When an O atom (bonded to 3 In at 2.05 to 2.19 Å) in amorphous In2O3 (defect-free, quenched sample 2) is calculated with LAK on r2SCAN geometries (remark: such values missed their lab check; a learned potential made the glass), the quadrupole coupling C_Q of ¹⁷O is 2.79 MHz.

When the transition state of the gas-phase protolysis Mo(CH2CHCH2)Cp(CO)2 + HCl → MoCpCl(CO)2 + CH3CHCH2 (S = 0 pathway, step 2 of 2) is calculated with ωB97X-D3(BJ), the Mo-C distance (bond that the reaction breaks) is 2.17 Å, the Mo-C Mayer bond order (bond that the reaction breaks) is 1.57, the H-Cl distance (bond that the reaction breaks) is 2.27 Å, the H-Cl Mayer bond order (bond that the reaction breaks) is 0.15, the Mo-Cl distance (bond that the reaction forms) is 3.48 Å and the Mo-Cl Mayer bond order (bond that the reaction forms) is 0.16.

We ran ωB97M-V//r2SCAN+rVV10 on the etch step (*Ge)(*Si)(*SiH)SiH + F2(g) → (*Ge)(*Si)SiHF + *SiHF (F2 breaking the Si-Si dimer bond; Ge in place of one of the site's Si neighbours) on H-terminated Si(100)-(2×1), one H per dimer atom (periodic surface cell, 1.18 nm² in area) (remark: not checked against measurements) and found that its reaction energy (from the separated reactants to the product) is -7.99 eV and its reaction energy (from the separated reactants to the product, at the best site found) is -8.08 eV.

When Al adatom on a freestanding GaSe monolayer is calculated with dielectric-dependent range-separated hybrid r2SCAN (remark: such values missed their lab check), the transition level above valence band (+1/-1) is 2.62 eV, the transition level below conduction band (+1/-1) is 1.12 eV and the transition level relative to the vacuum level (+1/-1) is -4.17 eV.

When SiClF3 adsorbed on Si-terminated Mo3Si(110) is calculated with detailed balance with unit sticking on optB88-vdW//rev-vdW-DF2 (remark: the same calculation in rev-vdW-DF2 missed its lab check on binding energies), the log10 of the desorption rate constant in s⁻¹ (200 °C) is 12.3, the log10 of the desorption rate constant in s⁻¹ (300 °C) is 12.8 and the log10 of the desorption rate constant in s⁻¹ (400 °C) is 13.1.

When an O atom (bonded to 2 In, 1 Ga and 1 Zn at 2.01 to 2.19 Å) in non-crystalline InGaZnO4 formed by cooling at 3 kelvin per picosecond (no defects, quench #4) is calculated with r²SCAN (remark: such values missed their lab check; a learned potential made the glass), the quadrupole coupling C_Q of ¹⁷O is 2.14 MHz and the field-gradient asymmetry η is 0.78.

When the reaction Rh(C2H4)2(acac)* + O* → Rh(C2H4)2* + CH3C(O)2CHC(CH3)O* on Rh(111) (acac: acetylacetonate) is calculated with rev-vdW-DF2 (remark: this method missed its lab check; only an estimate, as no saddle converged), the activation barrier from the separately adsorbed reactants is 1.57 eV.

We ran harmonic transition-state theory on rev-vdW-DF2 on CH3CH(CH3)O* → CH3C(CH3)O* + H* on Ru(0001) (remark: this method missed its lab check on barriers) and found that its log10 of the forward rate constant in s⁻¹ (200 °C) is 6.4, its log10 of the forward rate constant in s⁻¹ (300 °C) is 7.6, its log10 of the forward rate constant in s⁻¹ (400 °C) is 8.4 and its log10 of the backward rate constant in s⁻¹ (300 °C, per site at unit coverages) is 7.4.

When solid Zr(C15H27NSi)(C5H5)(Me) (C15H27NSi has SMILES Cc1c(C)c(C)[c-]([Si](C)(C)[N-]C(C)(C)C)c1C) (molecular crystal, space group Pna21, 4 formula units per primitive cell, an ordered model of a disordered crystal) is calculated with r2SCAN+rVV10//rev-vdW-DF2 (remark: the same calculation in rev-vdW-DF2 missed its lab check on differences between like compounds), the static sublimation energy (no vibrations) is 129.7 kJ/mol and the sublimation enthalpy at 298 K (estimated as the static energy minus 2RT) is 124.8 kJ/mol.

We ran ωB97M-V/SMD//B3LYP-D4 on the splitting of the Si–O linkage of Si(NH2)3-OSiH3 (a molecular model of silicon oxynitride) by a molecule of H3PO4 in aqueous media (3 additional explicit water molecules, 1 M etchant, associative mechanism) (remark: this method missed its lab check) and found that its electronic energy of the reactant complex relative to the separated reactants is -78.1 kJ/mol, its electronic energy of the first transition state relative to the separated reactants (Si-O forms) is -69.3 kJ/mol, its electronic energy of the first intermediate relative to the separated reactants (adduct) is -108.3 kJ/mol, its electronic energy of the second transition state relative to the separated reactants (2 H transfers) is -67.5 kJ/mol, its electronic energy of the second intermediate relative to the separated reactants (adduct) is -68.7 kJ/mol and its electronic energy of the third transition state relative to the separated reactants (Si-O breaks) is -58.3 kJ/mol.

We ran r²SCAN on the 11 O atoms (those within 4 Å of the defect) at interstitial H (charge -1; as H on metal; nearest metals Zn at 1.6 Å, Zn at 1.7 Å, Zn at 2.7 Å, Zn at 2.8 Å and In at 2.8 Å) in amorphous In-Zn oxide (In:Zn = 1:5) (remark: not checked against measurements; a learned potential made the glass; usually not the lowest form at this charge; without the cell's charged background, about 0.2 eV higher per unit of positive charge) and found that its mean initial-state O 1s binding-energy shift (relative to the same atoms without the defect) is -0.23 eV.

When the aqueous half-reaction [NiCl3(H2O)3] + e⁻ ⇌ [NiCl3(H2O)3]⁻ is calculated with PBE0-D3(BJ)/SMD//B3LYP-D4 with 12 explicit outer waters (remark: the method's mean absolute error on like measurements is 0.19 V; spin-contaminated), the standard reduction potential vs SHE is 2.30 V.

We ran HSE06+rVV10 on r2SCAN+rVV10 geometries on one Ni atom on a perfect, vacancy-free 1T-SnS2 ML sheet (freestanding) (remark: not checked against measurements) and found that its barrier to pass through the sheet from where it lands is 2.01 eV.

We ran r²SCAN on F on C's site in 4H-SiC (space group P63mc) (4H polytype, hexagonal (h) C site, charge -1, F relaxed off the site) and found that its displacement of F from the lattice site is 0.84 Å.

We ran r²SCAN on substitutional Si (Si(Mo)) in Mo (remark: the same calculation in PBEsol missed its lab check) and found that its isotropic principal value of the elastic dipole (positive if it expands the crystal) is -6.1 eV.

When Sb on As's site in zinc-blende InAs (space group F-43m) (neutral, 1e20 defects/cm³) is calculated with HSE06 (partly with r2SCAN force constants) + T-matrix and Boltzmann transport (remark: the same calculation in r2SCAN missed its lab check), the lattice thermal conductivity at 300 K (with only the defect's mass change) is 24.5 W/(m K) and the lattice thermal conductivity at 300 K (with only the defect's force-constant change) is 25.5 W/(m K).

We ran r²SCAN on diffusion of the Co self-interstitial along the coincidence interface of B20 CoSi(001) with Ti-terminated TiN(111) (matched at 6:15 surface cells, rotated by 0°, TiN strained by 1.5% and -2.4%) (remark: this method missed its lab check; an idealized interface; the defect's lowest form includes an antisite, and might come apart; the host has moments that may be an artifact; not relaxed in its magnetic state; the interface was relaxed in a higher electronic state) and found that its migration barrier (along [100]) is 1.89 eV, its migration barrier (along [010]) is 1.89 eV, its migration barrier in the easiest direction minus the bulk's is 0.49 eV and its migration barrier in the easiest direction minus the bulk's, plus the segregation energy is -2.68 eV.

When the reaction cyclo[C(CH3)(SiI3)CHCHCHCH]* → (MeCp)* + SiI3* on Si-terminated PtSi(011) (axes b < a < c) is calculated with RPBE//rev-vdW-DF2 (remark: not checked against measurements; a pose with a barely broken bond is lower), the reaction energy (each species adsorbed separately) is -0.92 eV.

When migration of the Ag(Au)–V(Au) pair in Au (path: the lowest for long-range travel) is calculated with r²SCAN (remark: a rival form or path lies close; the same calculation in PBEsol missed its lab check), the lowest principal value of the saddle's elastic dipole less the ground state's orientation average (positive if it expands the crystal) is 0.6 eV, the middle principal value of the saddle's elastic dipole less the ground state's orientation average (positive if it expands the crystal) is 2.0 eV and the highest principal value of the saddle's elastic dipole less the ground state's orientation average (positive if it expands the crystal) is 5.9 eV.

We ran HSE06-D3(BJ)//r2SCAN+rVV10 on the ligand transfer O* + NbCl5 → O-NbCl4* + Cl*, which hands Cl to a top Si atom (originally bonded to 4 O) on amorphous SiO2 at a free-OH density of 1.4 nm⁻² (periodic surface cell, 1.45 nm² in area) (remark: not checked against measurements; one patch of a glass that a learned potential made; the site is in a strained three-membered ring; the surface is metastable, as it has a lower form) and found that its adsorption energy before reaction (negative if bound) is -1.04 eV and its reaction energy (from the separated reactants to the product) is -1.89 eV.

We ran r2SCAN+rVV10 on the reaction O-H* + Zr(NEtMe)4 → O-Zr(NEtMe)3* + HNEtMe (first ligand exchange) on α-phase Al2O3(0001) surface after hydroxylation, with an areal density of bridging OH of 15.3 nm⁻² (slab model with a 1.37 nm² lateral cell) (remark: not checked against measurements; other bonds change too) and found that its reaction energy (from the separated reactants to the separated products) is -1.78 eV.

When a C atom (bonded to 2 H and 2 C; one of 2 alike) of intact adsorbed tricarbonyl(1,3-cyclohexadiene)ruthenium on bare RuAl(110) (coverage 1.00 per nm²) is calculated with PBEsol ΔSCF on r2SCAN+rVV10 geometries (remark: not checked against measurements; a charge-transfer final state, so the main line may lie higher), the core-level C 1s binding-energy shift (relative to C bonded to 2 H and 2 C in gaseous Ru(chd)(CO)3, after adding the adsorbate-free surface's work function) is -1.17 eV.

We ran rev-vdW-DF2 on a 6-atom Zn cluster on bare monoclinic HfO2(-111) (unreacted with the surface) (remark: the same calculation in r2SCAN+rVV10 missed its lab check) and found that its energy of the heaped or upright form less the flat-lying form is -0.07 eV.

We ran HISS on an intact In–O bond close to the interface between amorphous SiO2 and the amorphous InGaZnO4 beneath it (model 2) (0.4 Å into the amorphous SiO2 from interface 1, total charge 0, reaction: In-O + HF → In-F + H-O) (remark: one path at one site in one model; the bonds that change differ from those named; not checked against measurements) and found that its forward barrier is 1.53 eV, its reverse barrier is 0.11 eV and its reaction energy (final less initial state) is 1.42 eV.